Calculated properties

Na2Li2Ba3SrH12 in P-4m2, Pb substituting for Li, 1 in 4 by PBE+D3(BJ) (remark: doubtful: it includes the strain energy of another functional's geometry) → ΔE$_{sub}$ 4.59 eV
GaS in R$\bar{3}$m, Zn on the Ga site, under +2.4% of biaxial strain in the (0001) plane, 1 in 14 by PBE+D3(BJ) → ΔE$_{sub}$ 0.67 eV
C$_{2}$NbTa in P$\bar{6}$m2, W on the Ta site, 1 in 8 by PW91 (remark: doubtful: it includes the strain energy of another functional's geometry) → ΔE$_{sub}$ 1.21 eV
RuCuAl3 in I4mm, Ge substituting for Al (next to 2 Al, 4 Cu and 4 Ru), 1 in 15 by DFT (PBE) → ΔE$_{sub}$ 1.19 eV
MoNbSe$_{4}$ in P$\bar{6}$m2, Cr on the Mo site, 1 in 4 by rev-vdW-DF2 (remark: doubtful) → ΔE$_{sub}$ 0.84 eV
NbSi$_{4}$W in C2/m, Ta on the Nb site, 1 in 6 by MACE-MPA-0 (machine-learned potential) → ΔE$_{sub}$ 0.20 eV
L10 CuNi, Mn on the Cu site, 1 in 16 by PET-OMat-S (machine-learned potential) → ΔE$_{sub}$ -0.46 eV
BaCaSb$_{4}$ in Pm, Ge on the Sb site (site 4 of 4), 1 in 16 by DFT (r2SCAN) (remark: doubtful: it includes the strain energy of another functional's geometry) → ΔE$_{sub}$ 0.30 eV
TaNbCN in R3m, P substituting for C, 1 in 7 by PET-MAD-S 1.6 (machine-learned potential) → ΔE$_{sub}$ 1.80 eV
AlGaN$_{2}$ in P3m1, C on the N site (next to 1 Al and 3 Ga), 1 in 18 by DFT (LDA) (remark: doubtful: it includes the strain energy of another functional's geometry) → ΔE$_{sub}$ 4.71 eV
Li$_{3}$N in P6/mmm, Ni on the Li site (6-fold site), 1 in 24 by DFT (PBE) (remark: doubtful: it includes the strain energy of another functional's geometry) → ΔE$_{sub}$ 1.52 eV
NbSiC2 in P63mc, Sb substituting for Nb, 1 in 8 by DFT (LDA) → ΔE$_{sub}$ 2.94 eV
In2Al5AsSb6 in P1, Ga substituting for Al (site 4 of 5), 1 in 10 by PBE+D3(BJ) (remark: doubtful: it includes the strain energy of another functional's geometry) → ΔE$_{sub}$ -0.01 eV
CsCl-type AlRu, Cd on the Al site, 1 in 16 by DFT (r2SCAN) (remark: doubtful: two programs disagree under PBEsol) → ΔE$_{sub}$ 3.23 eV
Al4As3P in P-43m, Sn substituting for Al, 1 in 16 by revPBE+D3(BJ) (remark: doubtful) → ΔE$_{sub}$ 1.88 eV
In5AlP4As2 in Cm, Sn substituting for In (site 5 of 5), 1 in 15 by DFT (PBEsol) (remark: doubtful: it includes the strain energy of another functional's geometry) → ΔE$_{sub}$ 0.86 eV
antiperovskite OSnSr$_{3}$ in Pm$\bar{3}$m, P on the Sn site, 1 in 7 by DFT (PBEsol) → ΔE$_{sub}$ 0.40 eV
2H-S$_{2}$W, Nb on the W site, 1 in 8 by r2SCAN+D3(BJ) → ΔE$_{sub}$ -0.87 eV
B3 AlP, Mg on the Al site, 1 in 16 by PET-OMAD-S+D3(BJ) (machine-learned potential) → ΔE$_{sub}$ 0.97 eV
SiZr$_{2}$ in I4/mcm, Sc on the Zr site, 1 in 16 by MACE-MPA-0 (machine-learned potential) → ΔE$_{sub}$ 0.41 eV
GeSi$_{8}$Sn in R3m, Bi on the Sn site, 1 in 4 by DFT (PBE) → ΔE$_{sub}$ 1.04 eV
Ge7Si in Amm2, Sb substituting for Si, 1 in 4 by PET-MAD-S 1.6 (machine-learned potential) → ΔE$_{sub}$ 0.65 eV
LaP$_{2}$Ru$_{2}$ in I4/mmm, Ba on the La site, 1 in 5 by DFT (r2SCAN) → ΔE$_{sub}$ 0.92 eV
Bi$_{2}$Sb$_{2}$SeTe$_{5}$, Sn on the Sb site (next to 1 Se and 5 Te) in a sheet, 1 in 4 by DFT (PBEsol) → ΔE$_{sub}$ -0.02 eV